Formula & Case & Theory & Remark & Bond length Ru-H [Å] & Shortest bond length Ru-Ru [Å] & Longest bond length Ru-Ru [Å] & Bond length Ru-O (to the adsorbate) [Å] \\
\hline
Ru(0001) with 1 ML of H in fcc sites & surface Ru atom (bonded to 2 H and 9 Ru, and to O of the adsorbate; level with the adsorbate-free surface's top heavy atom) beside intact adsorbed SO2, coverage 0.99 per nm² & r2SCAN+rVV10 & a bond of the surface opens & 1.96 & 2.61 & 2.74 & 2.24 \\